Simulation summary

According to r²SCAN with spin–orbit coupling, conduction-band electrons in barium zinc tin fluoride BaZnSn₂F₈ (P1̄) has a highest power factor over relaxation time (with a coefficient of at least 100 microvolt per K, 300 K) of 13 ×10¹⁰ W/(m K² s). According to r²SCAN with spin–orbit coupling, free holes in strontium zirconium nitride Sr₄ZrN₄ (P1̄) (remark: The undoped crystal's own electrons and holes change the coefficient by 10 μV/K or more up to 10¹⁸ per cm³ at 900 K, and the second set's often at heavier doping and lower temperature too. Those values hang on the gap, and on giving electrons and holes the same relaxation time. r2SCAN usually makes a gap too narrow. HSE06 gives these bands a gap of 1.76 eV) has a Seebeck coefficient at 900 K (doping 1e+18 per cm³) of 708 μV/K, a Seebeck coefficient at 900 K (doping 1e+19 per cm³) of 571 μV/K, a Seebeck coefficient at 900 K (doping 1e+20 per cm³) of 374 μV/K and a Seebeck coefficient at 900 K (doping 1e+21 per cm³) of 181 μV/K.